Al4P2AsSb [R3m] by PBE+D3 => calculated widest band gap in the vicinity of the Fermi level 0.368 eV, calculated highest occupied to lowest unoccupied eigenvalue gap 0.368 eV